First-principles data

According to r²SCAN, Al3Ti2Hf2 (No. 65) has an average volume per atom of 17.5 Å^3/atom.